Q: What does Boltzmann equation in r2SCAN give for low cristobalite (SiO2) (temperature: 600)?
A: The mean phonon Γ/ω at 600 K (r2SCAN BTE) is 11.70 %.

Task: estimate the Boltzmann equation in r2SCAN result for LaTaO4 in P2_1/c (temperature: 600).
Answer: mean phonon Γ/ω at 600 K (r2SCAN BTE) 8.30 %

Q: What does Boltzmann equation in r2SCAN give for La3Ga5O12 in Ia-3d?
A: The mean phonon Γ/ω at 600 K (r2SCAN BTE) is 4.24 %.

Task: estimate the Boltzmann equation in r2SCAN result for Ba7Sr2Al6O18 in Pnnm (temperature: 600).
Answer: mean phonon Γ/ω at 600 K (r2SCAN BTE) 7.40 % and r2SCAN BTE coherent share of κ_lat at 600 K 54.00 %